Computed values

According to LC-ωPBE-D3(BJ)/SMD//B3LYP-D4, the aqueous cleavage of the Si-N bond of Si(NHSiH3)2(NH2)-NHSiH3 (a cluster model of silicon nitride) by HF with H3O⁺ (3 further explicit waters, etchant at 1 mol/L, its parts already together, associative path) (remark: this method missed its lab check; in ωB97M-V/SMD it lies below a neighboring minimum, so is no barrier from that side) has a ΔG of TS2 vs. separated reactants (H transfer, 25 °C) of -57.3 kJ mol⁻¹.
According to LC-ωPBE-D3(BJ)/SMD//B3LYP-D4, the aqueous cleavage of the Ge-H bond of GeH(GeH3)2-H (a cluster model of germanium) by water (helped by ethylenediamine) (microsolvated by 3 extra waters, 1 mol/L etchant, associative route) (remark: this method missed its lab check; no saddle was found, so a constrained structure stands in for it) has a Gibbs energy of the Ge–H cleavage transition state (TS2) at 25 °C measured from the reactants at infinite separation of 151.0 kJ mol⁻¹.
At the LC-ωPBE-D3(BJ)/SMD//B3LYP-D4 level, the aqueous cleavage of the In-O bond of In(OH)F(H2O)-OIn(OH)2(H2O) (a cluster model of In2O3) by F⁻ (3 further explicit waters, etchant at 1 mol/L, a path on which the metal first binds the new group) (remark: this method missed its lab check; in ωB97M-V/SMD it lies below a neighboring minimum, so is no barrier from that side; includes the metal's uptake of water; the metal may hold too few waters; forms with a further bridge, which can be much lower, were left out) shows a Gibbs energy of the In–O cleavage transition state (TS2) at 25 °C measured from the reactants at infinite separation of -9.4 kJ mol⁻¹.
At the r2SCAN-D4/SMD//B3LYP-D4 level, Si-O bond breaking by acid hydrolysis (H₃O⁺, aqueous) in the Si(OH)₃-OSi(OH)₃ cluster model of SiO₂ (microsolvated by 4 extra waters, 1 mol/L etchant, associative route) (remark: this method missed its lab check; in ωB97M-V/SMD it lies below a neighboring minimum, so is no barrier from that side; probably too high, as the hydronium must stay beside the bond) shows a ΔG of TS2 vs. separated reactants (H transfer, 25 °C) of 66.3 kJ mol⁻¹.
According to LC-ωPBE-D3(BJ)/SMD//B3LYP-D4, Ge-O bond breaking by acid hydrolysis (H₃O⁺, aqueous) in the GeCl₂(OH)-OGeH₃ cluster model of GeO₂ (microsolvated by 3 extra waters, 1 mol/L etchant, associative route) (remark: this method missed its lab check; in ωB97M-V/SMD it lies below a neighboring minimum, so is no barrier from that side) has a ΔG of TS2 vs. separated reactants (H transfer, 25 °C) of 47.7 kJ mol⁻¹ and a Gibbs energy ΔG of transition state 3 (hydrogen transfer step) with respect to infinitely separated reactants at 25 °C of 46.8 kJ mol⁻¹.
According to PBE0-D3(BJ)/SMD//B3LYP-D4, the aqueous cleavage of the Si-O bond of Si(OH)F2-OSiH3 (a cluster model of SiO2) by water (helped by NH4⁺) (microsolvated by 3 extra waters, 1 mol/L etchant, associative route) (remark: this method missed its lab check; in ωB97M-V/SMD it lies below a neighboring minimum, so is no barrier from that side) has a ΔG of TS2 vs. separated reactants (H transfer, 25 °C) of 34.8 kJ mol⁻¹, a Gibbs energy ΔG of transition state 3 (hydrogen transfer step) with respect to infinitely separated reactants at 25 °C of 45.0 kJ mol⁻¹ and a Gibbs free energy change at 25 °C on going from the separated reactants to transition state 4 (breaking of the Si-O bond) of 50.7 kJ mol⁻¹.
At the LC-ωPBE-D3(BJ)/SMD//B3LYP-D4 level, the aqueous cleavage of the Si-N bond of Si(OPO(OH)2)(OH)2-NHSiH3 (a cluster model of nitride in phosphoric acid) by water (helped by H3PO4) (microsolvated by 3 extra waters, 1 mol/L etchant, associative route) (remark: this method missed its lab check; in ωB97M-V/SMD it lies below a neighboring minimum, so is no barrier from that side) shows a ΔG of TS2 vs. separated reactants (H transfer, 25 °C) of -13.6 kJ mol⁻¹.
At the ωB97M-V/SMD//B3LYP-D4 level, the aqueous-phase breaking of the Si-Br bond of SiH₃-Br by the F⁻ ion (microsolvated by 3 extra waters, 1 mol/L etchant, associative route) (remark: this method missed its lab check; no saddle was found, so a constrained structure stands in for it) shows a Gibbs energy of the Si–Br cleavage transition state (TS2) at 25 °C measured from the reactants at infinite separation of -24.3 kJ mol⁻¹.
At the ωB97M-V/SMD//B3LYP-D4 level, the Si–O bond-breaking reaction of the SiO₂ model cluster Si(OH)F₂-OSiH₃ with HF and H₃PO₄ in water (associative mechanism, 3 additional explicit waters, preformed etchant complex at 1 mol/L) (remark: this method missed its lab check; in ωB97M-V/SMD it lies below a neighboring minimum, so is no barrier from that side) shows a ΔG of TS2 vs. separated reactants (H transfer, 25 °C) of 41.6 kJ mol⁻¹ and a Gibbs free energy change from the isolated reactants to transition state 3 (silicon–oxygen bond scission) at 25 °C of 34.7 kJ mol⁻¹.
According to r2SCAN-D4/SMD//B3LYP-D4, the aqueous cleavage of the Si-O bond of Si(OSi(OH)3)2F-OSi(OH)3 (a cluster model of SiO2) by HF with H3O⁺ (associative mechanism, 3 additional explicit waters, preformed etchant complex at 1 mol/L) (remark: this method missed its lab check; in ωB97M-V/SMD it lies below a neighboring minimum, so is no barrier from that side) has a ΔG_TS2 (Si-O breaking + H transfer, T = 25 °C, relative to the free reactants) of 44.7 kJ mol⁻¹.
At the ωB97M-V/SMD//B3LYP-D4 level, Si-N bond breaking by acid hydrolysis (H₃O⁺, aqueous) in the Si(CH₃)(NH₂)₂-NHSiH₃ cluster model of SiCN (microsolvated by 3 extra waters, 1 mol/L etchant, associative route) (remark: this method missed its lab check; in ωB97M-V/SMD it lies below a neighboring minimum, so is no barrier from that side) shows a ΔG of TS2 vs. separated reactants (H transfer, 25 °C) of -7.7 kJ mol⁻¹.
At the ωB97M-V/C-PCM//B3LYP-D4 level, Ge-Ge bond breaking by H₃PO₄ in aqueous germanium etching (cluster model GeH₂(GeH₃)-GeH₃) (3 additional explicit water molecules, 1 M etchant, direct pathway without adduct formation) (remark: this method missed its lab check; in ωB97M-V/SMD it lies below a neighboring minimum, so is no barrier from that side) shows a ΔG of TS2 vs. separated reactants (H transfer, 25 °C) of 158.1 kJ mol⁻¹.
At the ωB97M-V/C-PCM//B3LYP-D4 level, Sn-O bond breaking by HF(aq) plus H₃O⁺(aq) in SnO₂ modeled as a Sn(OH)₂F-OSn(OH)₃ cluster (microsolvated by 3 additional H2O, c(preassociated etchant) = 1 mol/L, entering ligand first adds to the metal center) (remark: this method missed its lab check; in ωB97M-V/SMD it lies below a neighboring minimum, so is no barrier from that side; includes the metal's uptake of water; the metal may hold too few waters; forms with a further bridge, which can be much lower, were left out) shows a TS2 free energy vs. free reactants (2 H transfers, 25 °C) of -105.4 kJ mol⁻¹.
According to ωB97M-V/SMD//B3LYP-D4, the reaction in water in which H₂SO₅ oxidizes the Si–C bond of SiF₃-CH₃ (a molecular model of an organosilicate low-k material) (extra explicit H2O: 3, etchant: 1 M and preassociated, oxidation: multistep) (remark: this method missed its lab check; probably too high, as this functional overestimates saddles with a long O-O bond) has a Gibbs energy of the second transition state relative to the separated reactants (C-O forms, Si-C breaks, O-O breaks and H transfer, 25 °C) of 158.6 kJ/mol.
At the ωB97M-V/C-PCM//B3LYP-D4 level, Ge-Si bond breaking by OH⁻(aq) in SiGe modeled as a GeH(SiH₃)F-SiH₃ cluster (microsolvated by 3 extra waters, 1 mol/L etchant, associative route) (remark: this method missed its lab check; no saddle was found, so a constrained structure stands in for it) shows a Gibbs energy of the second transition state relative to the separated reactants (Ge-O forms and Ge-Si breaks, 25 °C) of 137.6 kJ/mol.
At the ωB97M-V/SMD//B3LYP-D4 level, the silicon nitride wet-etch step in which water, aided by HF, cleaves the Si-N bond of the model cluster Si(NHSiH₃)₂(OH)-NHSiH₃ in aqueous solution (microsolvated by 3 extra waters, 1 mol/L etchant, associative route) (remark: this method missed its lab check; in ωB97M-V/SMD it lies below a neighboring minimum, so is no barrier from that side) shows a ΔG_TS2 (Si-N breaking + H transfer, T = 25 °C, relative to the free reactants) of 41.2 kJ mol⁻¹.